Simulation summary

a-InGaZnO4 cooled at a rate of 270 × 10¹² K/s, O atom (bonded to 2 In and 2 Zn; 2.66 Å from the defect) at interstitial H (charge -1; as a hydroxyl; nearest metals Zn at 2.6 Å, In at 2.7 Å, In at 2.7 Å, In at 2.7 Å and In at 2.9 Å) by LAK on r²SCAN geometries (remark: such values missed their lab check; a learned potential made the glass; it may ionize in a larger cell; metals trap two of the electrons, and in HSE06 such forms are almost never as stable as charge +1) → ¹⁷O quadrupolar coupling constant C_Q -0.90 MHz